First-principles data

When the reaction O-SiH2(NEt2)* + O3 → O-SiH2(NEtCHMe-OOOH)* (oxidant's insertion; following O-H* + SiH2(NEt2)2 → O-SiH2(NEt2)* + HNEt2; the grafted Si is bonded to one O of the surface) on α-cristobalite SiO2(101) terminated by 4.9 non-geminal single silanol groups per nm² (1.63 nm² cell) is calculated with HSE06-D3(BJ)//r2SCAN+rVV10 (remark: not checked against measurements; one determinant describes ozone poorly; other bonds change too), the activation barrier (from an intermediate) is 0.29 eV, the transition-state energy (relative to the separated reactants) is 0.08 eV and the reverse barrier is 2.26 eV.

When the etch step (*Si)2(*SiF)SiF → the surface without it + SiF2(g) (SiF2 leaving, with its neighbour's F; doped with As; As in place of a subsurface Si, two bonds from the site) on Si(100)-(2×1):F with one F per dimer atom (1.18 nm² cell) is calculated with RPBE//r2SCAN+rVV10 (remark: r2SCAN+rVV10 missed its lab check on barriers; a state is metallic, and so sensitive to the k-mesh; for the first to leave a perfect terrace; for very heavy doping, and the dopant's effect is uncertain by about 0.1 eV; the saddle may be that of another motion), the activation barrier is 3.28 eV, the reverse barrier (from an intermediate) is 0.87 eV and the overall barrier (largest rise from any state to a later one, desorption included) is 3.28 eV.